a CuInP$_{2}$S$_{6}$-type AgBiP$_{2}$Se$_{6}$ monolayer (upward dipole, relaxed starting from a polar structure) was studied in LDA (remark: not checked against measurements), where its valence band maximum relative to the vacuum above equals -5.637 eV and its conduction band minimum relative to the vacuum above equals -4.263 eV. a two-layer SnSSe on SnSe$_{2}$ heterostructure in the AbC BaC stacking, with Se-Sn-S sequence from the bottom in the top layer (stacking written from the bottom layer up, anion sites capitalized, lattice mismatch fully accommodated by strain) was studied in HSE06 on r2SCAN+rVV10 geometries (remark: not checked against measurements), where its valence band maximum relative to the vacuum above (at 0.24 of the way from Γ to M) equals -6.750 eV, its share of the valence band maximum on layer 1 from the bottom equals 96 %, its share of the valence band maximum on layer 2 from the bottom equals 4 %, its conduction band minimum relative to the vacuum above (at M) equals -5.433 eV, its share of the conduction band minimum on layer 1 from the bottom equals 69 % and its share of the conduction band minimum on layer 2 from the bottom equals 31 %. Within HSE06 on r2SCAN+rVV10 geometries, a bilayer of GaSe-type Ga2SeTe (Te-Ga-Ga-Se from the bottom) on ZrSe2 in AbC BaaB stacking (stacking written from the bottom layer up, anion sites capitalized, lattice mismatch fully accommodated by strain) (remark: not checked against measurements) is found to have a valence band maximum relative to the vacuum above (at Γ) of -5.651 eV, a share of the valence band maximum on layer 1 from the bottom of 0.00 %, a share of the valence band maximum on layer 2 from the bottom of 100 %, a conduction band minimum relative to the vacuum above (at M) of -5.284 eV, a share of the conduction band minimum on layer 1 from the bottom of 99 % and a share of the conduction band minimum on layer 2 from the bottom of 1 %. a parallel bilayer of GaSe-type AlS on GaS in AbbA CaaC stacking (stacking written from the bottom layer up, anion sites capitalized, lattice mismatch fully accommodated by strain) was studied in LDA (remark: not checked against measurements), where its valence band maximum relative to the vacuum above equals -6.105 eV and its conduction band minimum relative to the vacuum above equals -4.416 eV. a two-layer PtSSe on ZrS$_{2}$ heterostructure in the AbC AcB stacking, with Se-Pt-S sequence from the bottom in the top layer (stacking written from the bottom layer up, anion sites capitalized, lattice mismatch fully accommodated by strain) was studied in optB86b-vdW (remark: not checked against measurements), where its valence band maximum relative to the vacuum above equals -6.526 eV and its conduction band minimum relative to the vacuum above equals -6.152 eV. a 6-layer WS$_{2}$ film with stacking AbA BcB AbA CaC BcB CaC, lettered from the bottom (registry given bottom first, anions in caps) was studied in r2SCAN+rVV10 (remark: not checked against measurements), where its valence band maximum relative to the vacuum above (at Γ) equals -5.254 eV, its share of the valence band maximum on layer 1 from the bottom equals 9 %, its share of the valence band maximum on layer 2 from the bottom equals 37 %, its share of the valence band maximum on layer 3 from the bottom equals 35 %, its share of the valence band maximum on layer 4 from the bottom equals 15 % and its share of the valence band maximum on layer 5 from the bottom equals 4 %. Within PBEsol, a monolayer of NbOI$_{2}$-type NbOFCl (Cl and F on alternate bridges, with the metals paired across Cl) (after relaxation of an initially polar structure) (remark: not checked against measurements; another form is lower than the polar one) is found to have a valence band maximum relative to the vacuum above of -5.631 eV and a conduction band minimum relative to the vacuum above of -5.034 eV. Within r2SCAN+rVV10, a H-phase WTe$_{2}$ monolayer supported on a polar α-In$_{2}$Se$_{3}$-like Ga$_{2}$S$_{3}$ monolayer (1×1 on 1×1 cells, the polar layer strained to fit, the polar layer's dipole towards H-WTe2, which lies on its fourfold side) (remark: not checked against measurements) is found to have a valence band maximum relative to the vacuum above (at K) of -4.892 eV, a share of the valence band maximum on layer 1 from the bottom of 0.00 %, a share of the valence band maximum on layer 2 from the bottom of 100 %, a conduction band minimum relative to the vacuum above (at K) of -3.710 eV, a share of the conduction band minimum on layer 1 from the bottom of 0.00 % and a share of the conduction band minimum on layer 2 from the bottom of 100 %.